Within r²SCAN+rVV10//rev-vdW-DF2, CH2C(C)C(C)CH2 adsorbed on Ru(10-15) (remark: the same calculation in rev-vdW-DF2 missed its lab check) is found to have a ΔE_form (ref. CH₄(g) and H₂(g)) of 5.31 eV.
Within binary-encounter-Bethe (BEB) theory on Hartree-Fock orbitals with an ωB97M-V threshold, gaseous SbCl2(NMe2) (name: dichloro(dimethylamido)antimony) (remark: not checked against measurements) is found to have a k_ion (Maxwellian electrons, kBT = 2 eV) of 4.6e-16 m³/s, a k_ion (Maxwellian electrons, kBT = 3 eV) of 3.7e-15 m³/s, a k_ion (Maxwellian electrons, kBT = 5 eV) of 2.4e-14 m³/s and a k_ion (Maxwellian electrons, kBT = 10 eV) of 1.2e-13 m³/s.
Within PBEsol, Pca21-phase ZrO₂ doped with 3.12% La and 3.12% Ga (cation-site basis) and containing 1.56% compensating O vacancies (O-site basis) (stress-free, Zr₃₀LaGaO₆₃ SQS supercell, one configuration) is found to have an εr^S (static, mean) of 26.6, a clamped static relative permittivity along a (long axis) of 23.6, a static dielectric constant along b at fixed strain of 28.0 and a static dielectric constant along the polar c axis at fixed strain of 28.3.
Within ωB97M-V/SMD//B3LYP-D4 with 12 explicit outer waters, [Zr(HPO₄)(H₂PO₄)(OH)(H₂O)₅] in aqueous solution (dodecahedral, singlet, ligand bound by 2 phosphoryl O, protonated at phosphoryl O ×3; ligand, in any protonation state: phosphate) is found to have a total IAO charge on the outer water molecules of 0.21 e.
Within r2SCAN, a near-interface Ge dangling-bond defect backed by one Ge and two Si at SiO₂ on relaxed Si₀.₅Ge₀.₅(001) (within Si₀.₅Ge₀.₅, 1.4 Å from interface no. 1) (remark: one site in one model; the same calculation in HSE06 failed its lab check on Si and SiC) is found to have a 0/-1 CTL relative to the Si₀.₅Ge₀.₅ VBM of 0.37 eV.
the reaction cyclo[CH2CH2CH2CH2CH2]* → cyclo[CH2CH2CH2CH2CH]* + H* on Si-terminated ZrSi2(021) (axes c < a < b) was studied in rev-vdW-DF2 (remark: the barrier may be too low, as DFT didn't follow the whole path), where its C-H bond length in the transition state (breaking bond) equals 1.80 angstrom, its imaginary frequency of the transition state (magnitude, rigid slab) equals 142 cm⁻¹, its Bader charge on the adsorbate in the transition state (net) equals -0.85 e and its change in forward activation energy on including zero-point energy equals -0.14 eV.
A Cr atom (in C5CrO5; bonded to 5 C and O) of reacted Cr(CO)6 (split into C5CrO5 (on Al and Ni) and CO (on Ni)) on pristine NiAl (110) facet (at a coverage of 1.08/nm²) was studied in RPBE ΔSCF on r²SCAN+rVV10 geometries (remark: not checked against measurements; other products may be lower; less sure for a transition metal in a compound), where its XPS chemical shift of Cr 2p3/2 vs. Cr bonded to 6 C in Cr(CO)₆(g) (adsorbate-free surface work function added) equals -2.76 eV.
SiCl₄/m-ZrO₂(1̄11) (clean surface) (coverage 0.75 per nm², reacted: split into SiCl3 (on O and Zr) and Cl (on Zr), 1 Si-Cl bond opened) was studied in RPBE-D3//r²SCAN+rVV10 (remark: not checked against measurements; other products may be lower), where its reactive adsorption energy relative to the gas-phase molecule (negative = exothermic) equals -2.16 eV.
the aqueous half-reaction [MoO2(OH)2(H2O)] + H⁺ + e⁻ ⇌ [MoO(OH)3(H2O)] was studied in r²SCAN-D4/SMD//B3LYP-D4 with 12 explicit outer waters (remark: the method's mean absolute error on like measurements is 0.30 V), where its standard half-cell reduction potential versus SHE equals -0.10 V.
An O atom (neighbours Ga at 1.83 Å (which has 4 O), Zn at 1.95 Å (4 O), In at 2.21 Å (6 O), Zn at 2.26 Å (4 O); 2.95 Å from the defect) at an O vacancy (charge 0; the missing O was bonded to 1 In, 1 Ga and 1 Zn; nearest metals Ga at 1.6 Å, Zn at 1.8 Å, In at 2.0 Å, Zn at 3.4 Å and Ga at 3.5 Å) in amorphous In-Ga-Zn oxide (In:Ga:Zn = 1:2:1) (1 eV broadening, energy scale calibrated to ZnO's measured peak) was studied in r²SCAN with a full core hole (remark: not checked against measurements; a learned potential made the glass), where its maximum cross-section σ_max of the 1st of 4 O K-edge absorption peaks equals 0.90 Mb, its maximum cross-section σ_max of O K-edge absorption peak 2 of 4 equals 0.79 Mb, its σ_peak (O K-edge XAS, peak 3 of 4) equals 0.86 Mb and its cross section at the 4th of 4 maxima in the O K-edge XANES equals 0.92 Mb.
the reaction Al(CH3CH(CH2)CH3)(N(CH3)2)* → Al(CH3CH(CH2)CH3)* + N(CH3)2* on Al-terminated γ-TiAl(110) was studied in r²SCAN+rVV10//rev-vdW-DF2 (remark: this method puts whole depositions too far uphill; the slab's lower magnetic state isn't used), where its reaction energy relative to isolated adsorbed species, without coadsorbate interactions equals 0.24 eV.
SiHCl adsorbed on Si-terminated tetragonal MoSi2(112) was studied in rev-vdW-DF2, where its shortest Si-Si bond length at the adsorbate/surface interface equals 2.28 angstrom, its closest Si(ads)–Mo(surf) contact equals 2.56 angstrom, its intra-adsorbate Si–H bond length equals 1.50 angstrom and its intra-adsorbate Si–Cl bond length equals 2.10 angstrom.
Within LDA, ferroelectric orthorhombic (Pca2_1) ZrO₂ with 1.56% uncompensated oxygen vacancies (per O site) (Zr₃₂O₆₃ supercell, +2% biaxial strain in the (001) film plane) (remark: not checked against measurements) is found to have a unit-cell dimension a of 5.317 angstrom, a cell parameter b of 5.117 angstrom and a cell length c of 4.951 angstrom.
Within HSE06, monoclinic P21/c ZrO₂ doped with 9.38% Ge on the cation sites (stress-free, Zr₂₉Ge₃O₆₄ SQS supercell, one configuration) is found to have an εr^S (static, mean) of 19.1, a lowest eigenvalue of the clamped static dielectric tensor of 16.4, an intermediate principal static dielectric constant at constant strain of 19.5 and a maximum principal static dielectric constant, strain-clamped of 21.4.
Within RPBE, the asymmetric 51.7° grain boundary (6 -8 5)/(2 0 -1) (Σ25) in bcc Mo (remark: not checked against measurements) is found to have a grain-boundary energy γGB of 1.81 J/m².
Mn on Ta's site in B-Ta2O5 [C2/c] (with the pure elements as reservoirs) was studied in HSE06 (remark: a hybrid suits this metal reservoir poorly; not checked against measurements), where its defect formation enthalpy with the Fermi energy at midgap equals 5.63 eV, its stable charge state q at midgap EF equals -1 e, its defect formation energy ΔHD,q (q = +2, EF = EV) equals 5.47 eV, its defect formation energy ΔHD,q (q = +1, EF = EV) equals 5.95 eV, its defect formation energy ΔHD,q (q = 0, EF = EV) equals 6.82 eV and its defect formation energy ΔHD,q (q = -1, EF = EV) equals 8.01 eV.